When ScMgZnIn intermetallic (#47) is calculated with r²SCAN, the elastic constant (C11) is 83.3 GPa, the elastic constant (C12) is 66.2 GPa, the elastic constant (C13) is 57.0 GPa, the elastic constant (C22) is 128 GPa, the elastic constant (C23) is 9.7 GPa and the elastic constant (C33) is 121 GPa.

When wurtzite magnesium selenide is calculated with r2SCAN with spin–orbit coupling, the valence split off energy is 0.38 eV, the valence spin splitting is 1 meV, the valence spin splitting coefficient α is 0.07 eV Å and the conduction spin splitting is 0.00 meV.

We ran r2SCAN+rVV10 on Cd2AsCl2 (#14) and found that its elastic constant (C44) is 17.5 GPa, its elastic constant (C55) is 16.5 GPa, its elastic constant (C66) is 15.5 GPa, its elastic constant (C15) is 1.2 GPa, its elastic constant (C25) is 0.3 GPa and its elastic constant (C35) is 5.0 GPa.

We ran r²SCAN on Pd2ZnBi intermetallic (#123) and found that its field gradient Vzz (Pd) is -1.76 ×10²¹ V/m², its field gradient's asymmetry (Pd) is 0.00, its quadrupole coupling size (Pd) is 28.1 MHz, its highest NQR line (Pd) is 8.43 MHz, its field gradient Vzz (Zn) is 2.40 ×10²¹ V/m² and its field gradient's asymmetry (Zn) is 0.00.

We ran r2SCAN+rVV10 on Bi4As2S3 (#164) and found that its electrons per atom (filled shells, Bi 6s) is 1.9, its band centre from the valence band top (filled shells, Bi 6s) is -10.32 eV, its electrons per atom (filled shells, Bi 6p) is 2.4, its electrons per atom (filled shells, As 4s) is 1.7, its band centre from the valence band top (filled shells, As 4s) is -10.08 eV and its electrons per atom (filled shells, As 4p) is 3.8.

When RbAgInBr6 (C2) is calculated with r2SCAN+rVV10, the formation energy is -0.96 eV per atom.

We ran r2SCAN+rVV10 on NaPu3Br8 (R-3m) and found that its formation energy is -1.86 eV per atom.

When TiPdIn intermetallic (#194) is calculated with r²SCAN, the formation energy is -0.50 eV per atom.

When Sr3Zn9In2 intermetallic (#71) is calculated with r²SCAN, the volume is 21.1 Å³ per atom.

When the silver indium chloride Ag5In2Cl12 (#12) is calculated with r2SCAN+rVV10, the plasma frequency is 1.34 eV, the rms Fermi velocity is 4.32 ×10⁵ m/s, the resistivity times mean free path is 118 ×10⁻¹⁶ Ω m², the lowest plasma frequency is 0.03 eV, the highest plasma frequency is 2.32 eV and the resistivity times mean free path along best axis is 39.5 ×10⁻¹⁶ Ω m².

When ScRuPdAl (F-43m) is calculated with r²SCAN, the reflectance (450 nm) is 42 %, the reflectance (550 nm) is 45 %, the reflectance (633 nm) is 47 % and the reflectance (650 nm) is 48 %.

When Y4As3Te (#194) is calculated with r2SCAN+rVV10, the volume is 25.6 Å³ per atom.